Simulation summary

When gaseous [BCl2(NH2)]2 is calculated with PBE0-D3(BJ), the B-L bond length (L bound through Cl) is 1.814 angstrom, the B-L bond length (L bound through N) is 1.588 angstrom, the central B atomic charge from intrinsic atomic orbitals is 0.26 e, the net atomic charge of the central boron atom by Bader partitioning is 2.12 e and the internuclear distance between the central atoms is 2.209 angstrom. When scission of surface-bound CHCHCCH into surface-bound CHCHC and CH on Rh(111) is calculated with rev-vdW-DF2 (remark: not checked against measurements), the ΔrE for separately adsorbed species is -0.13 eV. We ran r²SCAN-D4//ωB97X-D3(BJ) on the dissociative (e,2e) reaction of gas-phase CHF2CH2 leading to neutral C2H3F and the F⁺ ion (parent molecule: 2,2-difluoroethyl radical) (remark: not checked against measurements) and found that its thermochemical onset at 0 K is 20.03 eV. When the gas-phase oxidative addition Ir(EtCp) + NH3 → IrH(EtCp)(NH2) is calculated with ωB97X-D3(BJ), the entropy of activation along the spin-triplet route from free reactants at 298 K (1 bar standard state) is -156.3 J/(mol K) and the change in zero-point energy on going from the free reactants to the triplet transition state is -3.6 kJ/mol. We ran r²SCAN+rVV10 on the reaction Si-CH3 + HF → Si-F + CH4 of one molecule with one Si-CH3 bond in methyl-terminated OSG (SiCOH) with Me/Si = 1.0 (Si22C22O33H66 cell) (at one 1.85 Å bond picked for a low product, with the attacked Si bonded to 3 O and 1 C, and the leaving C to 3 H and 1 Si at angles of 110°, 110° and 113° to the bond) (remark: not checked against measurements; the glass is a bond-switching model) and found that its reactant complex energy with respect to the isolated molecule and the empty glass is -0.37 eV. We ran r2SCAN on an extra zinc atom in a borosilicate glass with four B to 15 Si atoms (charge +1, mean over cells' lowest sites) (remark: the glass is a bond-switching model) and found that its Zn Bader charge is 0.82 e and its total magnetization is 1 μB. We ran optB88-vdW//rev-vdW-DF2 on the elementary step CH3CCH* + O* → CH3CC* + OH* on Mo(321) (remark: the same calculation in rev-vdW-DF2 missed its lab check) and found that its energy barrier measured from the isolated adsorbed reactants is 1.52 eV. When the reaction SiH4(g) → SiH3* + H* (dissociative adsorption) at two bonded surface atoms (bare Ge and bare Ge) on Si(110) surface with all other surface sites capped by H (1.25 nm² cell) is calculated with transition-state theory on RPBE//r²SCAN+rVV10 (remark: r2SCAN+rVV10 missed its lab check on barriers), the common logarithm of the barrier-crossing frequency per free site, in s⁻¹, from the gas at 1 Torr and 400 °C is -4.8, the common logarithm of the barrier-crossing frequency per free site, in s⁻¹, from the gas at 1 Torr and 600 °C is -3.0, the common logarithm of the barrier-crossing frequency per free site, in s⁻¹, from the gas at 1 Torr and 800 °C is -1.9 and the common logarithm of the barrier-crossing frequency per free site, in s⁻¹, from the gas at 1 Torr and 1000 °C is -1.0.